amorphous In-Zn mixed oxide with a molar In-to-Zn ratio of 1:1, O atom (bonded to 3 In and 1 Zn; 3.02 Å from the defect) at interstitial H (charge -1; as H on metal; nearest metals Zn at 1.6 Å, In at 2.1 Å, In at 2.3 Å, Zn at 2.6 Å and Zn at 3.1 Å)
functional: r2SCAN meta-GGA
remark: such values missed their lab check; a learned potential made the glass; usually not the lowest form at this charge; includes a lasting rearrangement of the glass
quadrupole coupling C_Q of ¹⁷O: 1.94 MHz
field-gradient asymmetry η: 0.79

amorphous In-Ga oxide (In:Ga = 3:1), O atom (bonded to 3 In at 2.04 to 2.13 Å), defect-free, quenched sample 3
functional: LAK on r²SCAN geometries
remark: such values missed their lab check; a learned potential made the glass
quadrupole coupling C_Q of ¹⁷O: 5.24 MHz

amorphous InGaZnO4 (cooled at 3 K/ps), O atom (bonded to 1 In and 2 Ga; 2.98 Å from the defect) at an O vacancy (charge +2; the missing O was bonded to 1 In, 1 Ga and 2 Zn; nearest metals Zn at 2.1 Å, In at 2.2 Å, Zn at 2.3 Å, Ga at 2.6 Å and Ga at 3.6 Å)
functional: LAK on r²SCAN geometries
remark: such values missed their lab check; a learned potential made the glass; includes a lasting rearrangement of the glass
quadrupole coupling C_Q of ¹⁷O: 5.49 MHz

amorphous 2:2:1 indium-gallium-zinc oxide, O atom (bonded to 1 In, 1 Ga and 1 Zn; 3.84 Å from the defect) at interstitial H (charge +1; as a hydroxyl; nearest metals Ga at 2.4 Å, In at 2.5 Å, Zn at 2.8 Å, Ga at 2.9 Å and In at 3.4 Å)
functional: r2SCAN meta-GGA
remark: such values missed their lab check; a learned potential made the glass
quadrupole coupling C_Q of ¹⁷O: 4.71 MHz
field-gradient asymmetry η: 0.52